First-principles data

Calculations on monoclinic Mg2[B2O4(OH)](OH) (P21/c, No. 14) with r2SCAN meta-GGA yield a K0 of 108 GPa.